compound & space group & functional & result \\
\hline
AlVO4 & P-1 & r2SCAN meta-GGA & hole Frohlich coupling 5.20; mean longitudinal polar phonon 91 meV \\
B4TeO8 & C2/c, monoclinic & r2SCAN meta-GGA & hole Frohlich coupling 5.99; mean longitudinal polar phonon 67 meV \\
Bi2O2S & P-3m1, trigonal & r2SCAN meta-GGA & hole Frohlich coupling 1.98; hole polaron binding 93 meV; mean longitudinal polar phonon 45 meV \\
Ba3Sc2MoO9 & P-3m1, trigonal & r2SCAN meta-GGA & hole Frohlich coupling 3.72; hole polaron binding 276 meV; mean longitudinal polar phonon 70 meV \\
BiAlO3 & Pmc2_1, orthorhombic & r2SCAN meta-GGA & hole Frohlich coupling 2.34; hole polaron binding 140 meV; hole polaron mass 1.2 m_e; mean longitudinal polar phonon 58 meV \\
CsHoZnTe3 & Cmcm, orthorhombic & r2SCAN+rVV10 and r2SCAN & hole Frohlich coupling 1.59; hole polaron binding 27 meV; hole polaron mass 0.58 m_e; mean longitudinal polar phonon 17 meV \\
Sr4SeS3 & C2/m & r2SCAN+rVV10 and r2SCAN & hole Frohlich coupling 2.27; hole polaron binding 78 meV; hole polaron mass 1.2 m_e; mean longitudinal polar phonon 33 meV \\
LaSiO3F & P-62c, hexagonal & r2SCAN meta-GGA & hole Frohlich coupling 6.60; mean longitudinal polar phonon 56 meV \\
orthorhombic MgB12C2 & - & r2SCAN meta-GGA & hole Frohlich coupling 1.08; hole polaron binding 36 meV; hole polaron mass 1.3 m_e; mean longitudinal polar phonon 34 meV \\
beta-BiB3O6 & - & r2SCAN meta-GGA & hole Frohlich coupling 5.02; hole polaron binding 297 meV; mean longitudinal polar phonon 54 meV \\
ZnInGaTe4 & I-4, tetragonal & r2SCAN+rVV10 and r2SCAN & hole Frohlich coupling 0.433; hole polaron binding 9.6 meV; hole polaron mass 0.41 m_e; mean longitudinal polar phonon 22 meV \\
BaTa2N4 & Cc, monoclinic & r2SCAN meta-GGA & hole Frohlich coupling 3.81; hole polaron binding 201 meV; hole polaron mass 9.5 m_e; mean longitudinal polar phonon 50 meV \\
CaCu2GeS4 & I-42m, tetragonal & r2SCAN meta-GGA & hole Frohlich coupling 0.943; hole polaron binding 33 meV; hole polaron mass 1.1 m_e; mean longitudinal polar phonon 34 meV \\
Ag6TaVS8 & P-4m2 & r2SCAN+rVV10 and r2SCAN & hole Frohlich coupling 0.287; hole polaron binding 10 meV; hole polaron mass 0.81 m_e; mean longitudinal polar phonon 36 meV \\
SbS2 & C2/m, monoclinic & r2SCAN+rVV10 and r2SCAN & hole Frohlich coupling 1.59; hole polaron binding 29 meV; hole polaron mass 0.48 m_e; mean longitudinal polar phonon 19 meV \\
chalcopyrite Ga2AsP & I-42d, tetragonal & r2SCAN meta-GGA & hole Frohlich coupling 0.189; hole polaron binding 8.1 meV; hole polaron mass 0.39 m_e; mean longitudinal polar phonon 42 meV \\